formula	case	method	remark	result
near-interfacial N-centered dangling bond (back-bond atoms: 2 Si) in a nitrided-SiO2-on-Si(001) structure	1.9 Å into the amorphous SiO2 from interface 2, total charge 0, reaction: N• + H2 → N-H + H	LC-ωPBE	one path at one site in one model; the released atom ends up bonded, not free; not checked against measurements	energy of the transition state relative to the neutral dangling bond alone and H2 in the gas 0.67 eV; reaction energy from separated reactants to separated products -0.72 eV
an N dangling bond (backed by three Ga) near the interface of Si3N4 on the polar faces of GaN	0.9 Å into the GaN from interface 2, the N face, (000-1), of GaN against Si3N4, total charge 0, reaction: N• + H2 → N-H + H	DFT-r2SCAN	one path at one site in one model; the released atom ends up bonded, not free; not checked against measurements	energy of the transition state relative to the neutral dangling bond alone and H2 in the gas 0.79 eV; energy of the final state relative to the neutral dangling bond alone and H2 in the gas -0.29 eV; reaction energy from separated reactants to separated products 0.05 eV
N dangling bond (backed by two Ga and one Al) near the interface of Si3N4 on the polar faces of Al0.25Ga0.75N	0.8 Å into the Al0.25Ga0.75N from interface 2, the N face, (000-1), of Al0.25Ga0.75N against Si3N4, total charge 0, reaction: N• + H2 → N-H + H	RPBE	one path at one site in one model; the released atom ends up bonded, not free; more than one step, with one saddle converged; not checked against measurements	energy of the transition state relative to the neutral dangling bond alone and H2 in the gas 0.78 eV